{"compound": "HfSi₄Ti", "space_group": "Pmma, orthorhombic", "method": "PET-OMat-S (machine-learned potential)", "formation enthalpy [eV atom⁻¹]": -0.55}
{"compound": "hexagonal BaO₃Ti", "space_group": "P6₃/mmc, hexagonal", "system": "substitutional copper on the titanium site (site 1 of 2), 1/6 substitution", "method": "HSE", "theoretical occupied-unoccupied gap [eV]": 0.000, "net spin magnetization integrated over the cell [Bohr magnetons]": 1, "highest spin moment of any atom [Bohr magnetons]": 1.029}
{"compound": "AlCdSSb", "space_group": "R3m, rhombohedral", "system": "(112̄0) slab, 4.3-Å-thick slab", "method": "r²SCAN", "E_vac − E_CBM [eV]": 3.19}
{"compound": "InCrO3", "space_group": "R-3", "system": "neutral H interstitial, 40-atom cell, from the pure elements", "method": "r2SCAN+rVV10", "formation enthalpy [eV]": 1.90}
{"compound": "Mo₄Nb", "space_group": "Fmmm, orthorhombic", "system": "(010) slab, 9.0-Å-thick slab", "method": "DFT-LDA", "work function φ [eV]": 4.41}
{"compound": "LaAsO4", "space_group": "I41/a", "method": "optB88-vdW", "theoretical largest E_g near the Fermi energy [eV]": 4.268, "theoretical occupied-unoccupied gap [eV]": 4.268}
{"compound": "Mn2Fe", "space_group": "C2/c", "system": "(001) surface, 7.8 Å film", "method": "GGA-PBEsol", "DOS near E_F (about ±0.2 eV) [states/eV per atom]": 1.078}
{"compound": "AlCu₂Ti", "space_group": "P4mm, tetragonal", "method": "LDA (VWN)", "DOS near E_F (about ±0.4 eV) [states/eV per atom]": 0.472}
{"compound": "AuKSe", "space_group": "Cmcm, orthorhombic", "system": "(010) slab, 8.1-Å-thick slab", "method": "WC", "ionisation energy [eV]": 4.55}
{"compound": "Ca₂N₃P", "space_group": "Cmce, orthorhombic", "system": "(001) slab, 11.2-Å-thick slab", "method": "r2SCAN+D3(BJ)", "ionisation energy [eV]": 4.26}
{"compound": "TiAl3-type Pd3In", "space_group": "I4/mmm", "system": "W substituting for Pd (site 2 of 2), 1 in 24", "method": "BEEF-vdW", "remark": "doubtful: it includes the strain energy of another functional's geometry", "substitutional energy [eV]": 2.28}
{"compound": "Al₂As₃Ga₄P₃", "space_group": "Pm, monoclinic", "system": "substitutional selenium on the phosphorus site (site 1 of 3), 1/6 substitution", "method": "GGA-PBEsol", "substitutional energy [eV]": 0.52}
{"compound": "Li₂S", "space_group": "P6₃/mmc, hexagonal", "system": "(112̄0) slab, 5.8-Å-thick slab", "method": "LAK", "ionisation energy [eV]": 5.34}
{"compound": "AgInSe2", "space_group": "Pna21", "system": "(010) surface, 12.8 Å film", "method": "optB86b-vdW", "E_vac − E_CBM [eV]": 4.85}
{"compound": "Mo₃W₄", "space_group": "C2/m, monoclinic", "method": "PET-OMAD-S (machine-learned potential)", "remark": "without LO-TO splitting", "top zone-centre optical mode [cm^-1]": 238}
{"compound": "Cd₄MgO₅", "space_group": "I4/m, tetragonal", "system": "(001) slab, 9.2-Å-thick slab", "method": "HSE", "ionisation energy [eV]": 5.49}
{"compound": "Ba₂Cu₄Zn₅", "space_group": "C2/m, monoclinic", "system": "(100) slab, 5.1-Å-thick slab", "method": "HSE", "DOS near E_F (about ±0.2 eV) [states/eV per atom]": 0.518}
{"compound": "O₅RbSr₂Ta", "space_group": "Immm, orthorhombic", "system": "(010) slab, 9.4-Å-thick slab", "method": "HSE", "theoretical energy gap [eV]": 2.58}
{"compound": "Bi₂IrMg₆", "space_group": "P31m, trigonal", "method": "HISS", "DOS near E_F (about ±0.4 eV) [states/eV per atom]": 0.201}
{"compound": "Ga₆SSe₅", "space_group": "Cm, monoclinic", "method": "PBEsol+D3(BJ)", "theoretical minimum direct energy gap [eV]": 0.972}
{"compound": "CdHgS₂", "space_group": "I4̄2d, tetragonal", "system": "neutral vacancy on the sulfur sublattice, 32-atom cell, chemical potentials of the pure elements", "method": "GGA-PBEsol", "formation enthalpy [eV]": 1.85}
{"compound": "Ba₂Cu₄Ge₃Sn", "space_group": "P4̄m2, tetragonal", "method": "r²SCAN", "DOS near E_F (about ±0.4 eV) [states/eV per atom]": 0.478}
{"compound": "beta-MgMoO₄", "system": "substitutional phosphorus on the oxygen site (site 1 of 5), 1/32 substitution", "method": "GGA-PBEsol", "substitutional energy [eV]": 7.34}
{"compound": "AgBiSn", "space_group": "R3̄m, rhombohedral", "system": "neutral vacancy on the tin sublattice, periodic cell with 24 atoms", "method": "optB88-vdW", "DOS near E_F (about ±0.4 eV) [states/eV per atom]": 0.310}
{"compound": "CdP₂Si", "space_group": "I4̄2d, tetragonal", "method": "r²SCAN", "volume [Å3/atom]": 21.2}
{"compound": "Pd₃S₈V₂", "space_group": "P3̄m1, trigonal", "system": "isolated sheet, 1 layer thick", "method": "r2SCAN+D3(BJ)-ATM", "formation enthalpy [eV atom⁻¹]": -0.65}
{"compound": "BPTa₂", "space_group": "P6₃/mmc, hexagonal", "system": "neutral vacancy on the phosphorus sublattice, periodic cell with 32 atoms", "method": "HSE", "DOS near E_F (about ±0.4 eV) [states/eV per atom]": 0.225}
{"compound": "TlMnAsI6", "space_group": "P312", "system": "neutral Mn interstitial, 27-atom cell", "method": "GGA-PBEsol", "net spin magnetization integrated over the cell [Bohr magnetons]": 20, "highest spin moment of any atom [Bohr magnetons]": 4.424}
{"compound": "RuB2", "space_group": "Pmmn", "system": "Y substituting for Ru, 1 in 8", "method": "r2SCAN+SOC", "DOS near E_F (about ±0.4 eV) [states/eV per atom]": 0.286}
{"compound": "BiSbSeTe₂", "system": "substitutional tin on the antimony site in a sheet, 1/7 substitution", "method": "HSE", "remark": "doubtful", "theoretical largest E_g near the Fermi energy [eV]": 0.444, "theoretical occupied-unoccupied gap [eV]": 0.444}
{"compound": "GeLa₃Pd₃", "space_group": "Imm2, orthorhombic", "system": "(010) slab, 4.3-Å-thick slab", "method": "GGA-PBEsol", "surface energy σ [J/m2]": 1.10}
{"compound": "Pd₅Se", "space_group": "C2/m, monoclinic", "system": "(010) slab, 6.5-Å-thick slab", "method": "HISS", "work function φ [eV]": 5.11}